DFT results

Within PBE0, a defect pair of a nitrogen-for-oxygen substitution and an yttrium-for-aluminum substitution in α-Al₂O₃ in R-3c (remark: N_O–Y_Al(+4) may not be converged; the host may rearrange around N_O–Y_Al(+4)) is found to have a pairing energy for N_O••• + Y_Al• → (N_O-Y_Al)•••• (positive means attraction) of 0.84 eV.
A defect pair of a zirconium-for-silicon substitution and an oxygen vacancy in alpha-quartz SiO₂ was studied in r²SCAN, where its pairing energy for Zr_Si× + V_O× → (Zr_Si-V_O)× (positive means attraction) equals 0.08 eV and its pairing energy for Zr_Si′ + V_O× → (Zr_Si-V_O)′ (positive means attraction) equals 0.77 eV.
Within HSE, Mg on Hf's site next to Mg on Hf's site in monoclinic HfO2 in P21/c (remark: the host may rearrange around Mg_Hf–Mg_Hf(+1); a lower state of Mg_Hf–Mg_Hf(+1) may be missing; the host may rearrange around Mg_Hf(+2)) is found to have a pairing energy for Fermi level at the host's own trapped hole's level (positive means attraction) of 0.08 eV.
Within HSE, a defect pair of a carbon-for-oxygen substitution and a sulfur-for-oxygen substitution in beta-Ga₂O₃ is found to have a pairing energy for Fermi energy at mid-gap (positive means attraction) of 0.47 eV, a pairing energy for Fermi energy at the conduction band edge (positive means attraction) of 0.58 eV and a pairing energy for neutral defects (positive means attraction) of 1.29 eV.
Within HSE, a defect pair of a germanium-for-zirconium substitution and a nitrogen-for-oxygen substitution in monoclinic ZrO₂ (remark: the host may rearrange around N_O(+3)) is found to have a pairing energy for Ge_Zr× + N_O••• → (Ge_Zr-N_O)••• (positive means attraction) of 2.25 eV.
A defect pair of a boron-for-silicon substitution and a beryllium-for-silicon substitution in 4H-SiC was studied in r²SCAN, where its pairing energy for B_Si′ + Be_Si× → (B_Si-Be_Si)′ (positive means attraction) equals 0.56 eV, its pairing energy for B_Si′ + Be_Si′ → (B_Si-Be_Si)′′ (positive means attraction) equals -0.13 eV and its pairing energy for B_Si′ + Be_Si′′ → (B_Si-Be_Si)′′′ (positive means attraction) equals -0.99 eV.
A defect pair of an aluminum-for-zirconium substitution and an yttrium-for-hafnium substitution in ordered Hf₀.₅Zr₀.₅O₂ in Pc (ordered alloy) was studied in r²SCAN, where its pairing energy for Al_Zr× + Y_Hf× → (Al_Zr-Y_Hf)× (positive means attraction) equals 0.84 eV and its pairing energy for Al_Zr′ + Y_Hf′ → (Al_Zr-Y_Hf)′′ (positive means attraction) equals -0.01 eV.
Within r²SCAN, a defect pair of a boron-for-aluminum substitution and a scandium-for-aluminum substitution in wurtzite AlN in P6₃mc is found to have a pairing energy for B_Al• + Sc_Al× → (B_Al-Sc_Al)• (positive means attraction) of 0.45 eV and a pairing energy for B_Al× + Sc_Al× → (B_Al-Sc_Al)× (positive means attraction) of 0.13 eV.
Within r²SCAN, a defect pair of aluminum at a substitutional site and a carbon self-interstitial in diamond (C) (remark: Al_C–C_i(+2) has rearranged away from the named sites) is found to have a pairing energy for Al_C• + Cᵢ• → (Al_C-Cᵢ)•• (positive means attraction) of 3.85 eV.
Within r²SCAN, a vacancy of Se next to interstitial H in 2H-WSe2 in P63/mmc is found to have a pairing energy for V_Se× + Hᵢ• → (V_Se-Hᵢ)• (positive means attraction) of 0.99 eV, a pairing energy for V_Se′ + Hᵢ• → (V_Se-Hᵢ)× (positive means attraction) of 1.68 eV and a pairing energy for V_Se′ + Hᵢ× → (V_Se-Hᵢ)′ (positive means attraction) of 1.85 eV.
Within HSE, a defect pair of a nitrogen-for-oxygen substitution and a scandium vacancy in cubic Sc₂O₃ (remark: the host may rearrange around v_Sc(+2); a lower state of v_Sc(+2) may be missing) is found to have a pairing energy for Fermi level at the host's own trapped hole's level (positive means attraction) of 3.81 eV.
Within HSE, a defect pair of a carbon-for-gallium substitution and an oxygen-for-nitrogen substitution in wurtzite GaN in P6₃mc is found to have a pairing energy for Fermi energy at the valence band edge (positive means attraction) of 0.49 eV, a pairing energy for Fermi energy at mid-gap (positive means attraction) of 0.65 eV, a pairing energy for Fermi energy at the conduction band edge (positive means attraction) of 1.32 eV and a pairing energy for neutral defects (positive means attraction) of 1.32 eV.
F on O's site next to Si on Hf's site in HfSiO4 in I41/amd was studied in HSE, where its pairing energy for Fermi energy at mid-gap (positive means attraction) equals 0.99 eV and its pairing energy for neutral defects (positive means attraction) equals 2.58 eV.
Within HSE, a defect pair of boron at a substitutional site and an interstitial nickel atom in diamond cubic Si is found to have a pairing energy for Fermi energy at the valence band edge (positive means attraction) of 0.62 eV, a pairing energy for Fermi energy at mid-gap (positive means attraction) of 0.09 eV, a pairing energy for Fermi energy at the conduction band edge (positive means attraction) of 0.09 eV and a pairing energy for neutral defects (positive means attraction) of 0.62 eV.
A defect pair of a chlorine-for-oxygen substitution and an oxygen vacancy in cuprite (Cu₂O) was studied in r²SCAN (remark: the host may rearrange around Cl_O(-1)), where its pairing energy for Cl_O′ + V_O× → (Cl_O-V_O)′ (positive means attraction) equals 0.21 eV.
Within PBE0, a defect pair of a fluorine-for-oxygen substitution and an interstitial hydrogen atom in InGaZnO₄ in P2/m (ordered alloy) is found to have a pairing energy for F_O• + Hᵢ• → (F_O-Hᵢ)•• (positive means attraction) of -0.09 eV.
Within HSE, a defect pair of a strontium-for-lanthanum substitution and an yttrium-for-lanthanum substitution in hexagonal La₂O₃ (remark: a level of Y_La(-1) may be missing) is found to have a pairing energy for Fermi energy at the conduction band edge (positive means attraction) of -0.18 eV.